An O atom (in C2H6InO3; bonded to 2 O) of the adsorbed product of the step O-InMe2* + O3 → O-InMe(OOOMe)* (earlier: InMe3 binds at O-H and loses Me as CH4) on α-cristobalite SiO2(101) with 4.9 single silanols per nm² (coverage 0.61 per nm²) was studied in HSE06 ΔSCF on r2SCAN+rVV10 geometries (remark: its lab check passed, but had no case like this; the product may have lower forms), where its binding energy Eb of the oxygen 1s level with respect to the vacuum level of the surface without adsorbates (calibrated to one measured line) equals 540.54 eV and its binding energy offset of the oxygen 1s photoemission peak from the substrate's own peak equals 2.59 eV.